Within DFT-LDA, MgSn3O4 (P4mm) is found to have a hole mass (harmonic mean over directions) of 1.165 m_e.
Within SCAN, InAlO3 (R32) (remark: doubtful) is found to have a hole mass (harmonic mean over directions) of 1.820 m_e.
Within PW91, Mg2Na2CS (P4mm) (biaxially strained by -1.5% in the (001) plane) (remark: doubtful) is found to have a hole mass (harmonic mean over directions) of 1.505 m_e.
Within r²SCAN, ordered Sc0.5Al0.5N (P4/mmm) is found to have a hole mass (harmonic mean over directions) of 0.326 m_e.
GeCSi2O8 (C2) was studied in GGA-PBEsol, where its hole mass (harmonic mean over directions) equals 2.658 m_e.
Within GGA-PBEsol, ordered Hf0.25Ti0.75O2 (C2/m) ([100], [010] shear strain component = +0.75%) is found to have a hole mass (harmonic mean over directions) of 2.598 m_e, an energy relative to the unstrained cell of 0.220 meV/atom and a shear stress of 0.864 GPa.
Within GGA-PBEsol, AlAsO4 (P3121) (remark: doubtful) is found to have a hole mass (harmonic mean over directions) of 4.006 m_e.
Within GLLB-SC, GeSi3C4 (P3m1) (+0.75% uniaxial strain along [0001]) is found to have a hole mass (harmonic mean over directions) of 0.635 m_e.
Within GGA-PBE, SnGeSi2O8 (Immm) ([001], [100] shear strain component = +1.5%) is found to have a hole mass (harmonic mean over directions) of 1.480 m_e, an energy relative to the unstrained cell of 0.638 meV/atom and a shear stress of 1.390 GPa.
MnLa2SiO6 (P-1) was studied in PW91 (remark: not the ground state; doubtful), where its hole mass (harmonic mean over directions) equals 1.587 m_e.
SnTi3Y4O14 (R-3m) ([1-100], [11-20] shear strain component = +4.5%) was studied in r²SCAN (remark: doubtful), where its hole mass (harmonic mean over directions) equals 0.828 m_e.
A free-standing 2D crystal of BN was studied in SCAN, where its hole mass (harmonic mean over directions) equals 0.639 m_e.
Within r²SCAN, scheelite-type HfGeO4 (P = 5 GPa) (remark: doubtful) is found to have a hole mass (harmonic mean over directions) of 1.415 m_e.
HfGeSi4N8 (F-43m) was studied in GLLB-SC (remark: doubtful), where its hole mass (harmonic mean over directions) equals 1.550 m_e.
Within r²SCAN, HfZr3O8 (Amm2) (-0.5% biaxial strain in the (010) plane) (remark: doubtful) is found to have a hole mass (harmonic mean over directions) of 1.547 m_e.
Ga4Se3S (P3m1) was studied in PBE+D3(BJ), where its hole mass (harmonic mean over directions) equals 0.250 m_e.
Within GGA-PBEsol, 3R-YCuO2 ([0001], [1-100] shear strain component = +6.75%) (remark: doubtful) is found to have a hole mass (harmonic mean over directions) of 1.623 m_e.
Within r²SCAN, NbTaO5 (P1) is found to have a hole mass (harmonic mean over directions) of 2.041 m_e.
Within PBEsol+D3(BJ), Ga4Te2SeS (P3m1) (remark: doubtful: the gap is so narrow that the bands may be inverted) is found to have a hole mass (harmonic mean over directions) of 0.174 m_e.
WSnO5 (Cc) (P = 6 GPa) was studied in r²SCAN (remark: doubtful), where its hole mass (harmonic mean over directions) equals 7.060 m_e.
Within r2SCAN+D3(BJ), SnZnCl6 (R-3) (remark: doubtful) is found to have a hole mass (harmonic mean over directions) of 1.148 m_e.
Zr2SrBaO6 (Fm-3m) was studied in r²SCAN (remark: doubtful), where its hole mass (harmonic mean over directions) equals 1.272 m_e.
ordered Mg0.8Zn0.2O (Immm) (fixed Mg4CdO5 cell) was studied in GGA-PBE, where its hole mass (harmonic mean over directions) equals 2.417 m_e.
Zn3HgSeSTe2 (Cm) was studied in GGA-PBE, where its hole mass (harmonic mean over directions) equals 0.108 m_e, its shear modulus (Hill average) equals 20.85 GPa, its Young's modulus (Hill average) equals 54.51 GPa, its Poisson's ratio (Hill average) equals 0.307 and its longitudinal speed of sound in a polycrystal equals 3.587 km/s.